Simulation summary

crystal & space group & theory & volume per atom [Å³/atom] \\
\hline
As$_2$TaOsO$_8$ & I$\bar{4}$, #82 & GGA-PBE & 11 \\